DFT results

According to r2SCAN, Ca3NiSi3 (C2/m) has a R(450 nm) of 43 %, a R(550 nm) of 43 %, a R(633 nm) of 42 % and a R(650 nm) of 41 %.
According to HSE06, CH$_{4}$FMgNa$_{3}$O$_{7}$P$_{2}$ (P2$_{1}$/m) has a calculated electronic band gap of 6.93 eV.